DFT results

formula; symmetry; system; theory; remark; result
ordered Hf₀.₅Zr₀.₅O₂; No. 7; H-W pair (Hᵢ–W_Hf), overall spin moment 1 μB when the defect charge is -2, 0 μB when it is -3, metastable arrangement when it is -2; DD-r2SCAN; such values missed their lab check; "relaxation energy in charge state -2, from the equilibrium geometry of charge state -3 0.99 eV; Huang–Rhys S of the final charge state -2 after a vertical transition at the geometry of charge state -3 30; ħω_eff, charge state q = -2, along the -2/-3 configuration coordinate 27 meV; relaxation energy in charge state -3, from the equilibrium geometry of charge state -2 0.96 eV; Huang–Rhys S of the final charge state -3 after a vertical transition at the geometry of charge state -2 27; ħω_eff, charge state q = -3, along the -2/-3 configuration coordinate 28 meV"
α-quartz germanium dioxide; -; missing O atom, M_tot = 0 μ_B at q = +2, M_tot = 1 μ_B at q = +1; HISS; "one charge is never the lowest (negative U); an unsure charge correction; such values missed their lab check"; relaxation energy in charge state +2, from the equilibrium geometry of charge state +1 2.36 eV
cubic gallium arsenide; -; W substitutional on Ga, M_tot = 2 μ_B at q = +1, M_tot = 1 μ_B at q = 0; DFT (r2SCAN); "the spin is unsure; such values missed their lab check"; "relaxation energy in charge state +1, from the equilibrium geometry of charge state 0 0.06 eV; Huang–Rhys S of the final charge state +1 after a vertical transition at the geometry of charge state 0 3.0; ħω_eff, charge state q = +1, along the +1/0 configuration coordinate 19 meV; relaxation energy in charge state 0, from the equilibrium geometry of charge state +1 0.07 eV; Huang–Rhys S of the final charge state 0 after a vertical transition at the geometry of charge state +1 3.0; ħω_eff, charge state q = 0, along the +1/0 configuration coordinate 20 meV"
rutile titanium dioxide; No. 136; Cu substitutional on Ti, M_tot = 3 μ_B at q = 0, M_tot = 2 μ_B at q = -1; hybrid DFT (HSE06); "the same atoms are lower as another defect; depends on the cell's size; from an extrapolated curve; such values missed their lab check"; "relaxation energy in charge state 0, from the equilibrium geometry of charge state -1 1.17 eV; Huang–Rhys S of the final charge state 0 after a vertical transition at the geometry of charge state -1 34"